First-principles data

butanal adsorbed on α-cristobalite SiO2(101) with 2.4 OSiMe3 and 2.4 OH per nm², coverage 0.61 per nm², intact
functional: r2SCAN+rVV10
remark: distant slab atoms move, so it may depend on the cell's size; one of several forms of this termination; at best metastable, as a reacted form is lower in r2SCAN+rVV10
deformation energy of the surface: 0.22 eV
deformation energy of the adsorbate: 0.07 eV
interaction energy of the deformed adsorbate and surface: -1.03 eV
nonlocal dispersion term of the adsorption energy: -0.40 eV